{"formula": "TlBiS2(10-14) on top of PbS(110), fit 4", "xc": "r2SCAN+rVV10", "work of separation [J/m²]": 0.504, "shortest distance across [Å]": 2.80, "interface dipole [eV]": 0.0718}
{"formula": "CdZnTe2(001) [zincblende (100)] on top of NaCl(100)", "xc": "r2SCAN+rVV10", "work of separation [J/m²]": 0.221, "shortest distance across [Å]": 2.59, "interface dipole [eV]": 1.08}
{"formula": "FeF2(110)/SnO2(110) interface, fit 3", "xc": "r2SCAN+rVV10 with HSE06 band edges", "valence offset (film less substrate) [eV]": 1.78, "conduction offset (film less substrate) [eV]": 2.64}
{"formula": "Sn(110) on top of ZrH2(101), fit 2", "xc": "r2SCAN+rVV10", "work of separation [J/m²]": 1.60, "shortest distance across [Å]": 2.43, "contact potential [eV]": 0.777}
{"formula": "Au(111) on top of CaAl4O7(100), fit 2", "xc": "r2SCAN+rVV10", "remark": "this method failed a lab check: work of separation", "work of separation [J/m²]": 0.606}
{"formula": "chalcopyrite silver aluminum ditelluride", "case": "(101) slab", "xc": "DFT-r2SCAN", "surface energy [J/m2]": 0.3}
{"formula": "VNi3(112) on top of TaNi3(001)", "xc": "r2SCAN+rVV10", "work of separation [J/m²]": 5.20, "shortest distance across [Å]": 2.38, "contact potential [eV]": 0.255}
{"formula": "Sc5GeTe4", "sg": "R-3m", "xc": "r2SCAN+rVV10", "bulk modulus [GPa]": 71}
{"formula": "P63/mmc Ti(10-10) on I41/amd Mg2NF(001)", "xc": "r2SCAN+rVV10", "shortest distance across [Å]": 1.97, "interface dipole [eV]": 1.78}
{"formula": "Fm-3m TiN(100) on P63/mmc Lu(0001)", "xc": "r2SCAN+rVV10", "work of separation [J/m²]": 2.67, "shortest distance across [Å]": 2.28, "contact potential [eV]": -0.756}
{"formula": "Nb2AlC(0001) on top of Ga2S3(010)", "xc": "r2SCAN+rVV10", "shortest distance across [Å]": 2.42}
{"formula": "Cr2AlC(10-10) on top of ZnSnSb2(110)", "xc": "r2SCAN+rVV10", "remark": "this method failed a lab check: work of separation", "work of separation [J/m²]": 1.43}